With ωB97X-D3(BJ), we obtain for the gas-phase protolysis Mo((CH3)3CN)2Cl2 + CH3OH → Mo((CH3)3CN)2(CH3O)Cl + HCl an activation entropy at 298 K and 1 bar relative to the separated reactants on the singlet surface of -166.6 J/(mol K) and a ΔZPVE from the separated reactants to the singlet TS of -9.0 kJ mol⁻¹.
With rev-vdW-DF2, we obtain for AlH(CH3)2* on Al/Ni-terminated NiAl(110) bearing 1.2 pre-adsorbed 1,4-diisopropyl-1,4-diazabutadiene (iPr-dad) molecules per nm² (1.64 nm² cell, iPr-dad: 1,4-diisopropyl-1,4-diazabutadiene) a net charge of the adsorbed species by Bader analysis of 0.11 e, an adsorbate-induced work function change of -0.01 eV and a maximum harmonic vibrational wavenumber of the adsorbate of 2991 cm-1.
Calculations on gaseous InHCl (name: chlorohydridoindium) with G0W0@ωB97X-D3(BJ)//ωB97X-D3(BJ) (remark: not checked against measurements) yield an EB of occupied level 1 (numbered from the HOMO, degenerate levels grouped) of 8.5 eV, an EB of occupied level 2 (numbered from the HOMO, degenerate levels grouped) of 11.1 eV, an EB of occupied level 3 (numbered from the HOMO, degenerate levels grouped) of 11.3 eV, an EB of occupied level 4 (numbered from the HOMO, degenerate levels grouped) of 12.1 eV, an EB of occupied level 5 (numbered from the HOMO, degenerate levels grouped) of 13.9 eV and an EB of occupied level 6 (numbered from the HOMO, degenerate levels grouped) of 14.6 eV.
With PBEsol, we obtain for vanadium hopping between interstitial positions in cassiterite (SnO2) (path: the lowest for long-range travel along one line, charge +3) (remark: the supercell may bias an open shell's anisotropy; not checked against measurements) a strain derivative of the migration barrier for biaxial strain in the (001) plane (tensile positive) of -59 meV/% and a dE_m/dε (uniaxial stress ∥ [100], tensile ε > 0) of -11 meV/%.
Calculations on a nickel adatom on iridium (110) with PBEsol yield an energy change on exchange with a surface atom of 0.551 eV.
With RPBE//rev-vdW-DF2, we obtain for Rh(hfac)(CO)2 adsorbed on Rh(211) precovered with 4.5 Si per nm² (1.78 nm² cell, hfac: hexafluoroacetylacetonate) (remark: the same calculation in rev-vdW-DF2 missed its lab check on clean surfaces) an adsorption energy (negative values indicate binding) of -0.41 eV.
Calculations on Si on Te's site in ZnTe [F-43m] (charge -2, no free-carrier scattering, 1e20 defects/cm³, 300 K, relaxation-time approximation) with PBEsol (partly with r2SCAN force constants) + T-matrix and Boltzmann transport (remark: the same calculation in r2SCAN missed its lab check on dopants that give free carriers; the defect's scattering is probably a little low; the change in the bonds probably reaches beyond the atoms calculated) yield a frequency up to which the spectral thermal conductivity integrates to 50% of κ_lat of 0.88 THz and a mean free path below which phonons carry 50% of the heat of 510 nm.
With r2SCAN+rVV10, we obtain for Ru substituting for Al at the coincidence interface of NiAl(110) with two sheets of graphene (one solute atom per 1.04 nm², matched at 9:20 surface cells, rotated by 30°, graphene strained by 0.8% and -1.2%) (remark: not checked against measurements; an idealized interface, with no sites tried inside the graphene) an energy of the solute at its most stable segregation site minus that on a substitutional site in bulk NiAl of -0.04 eV.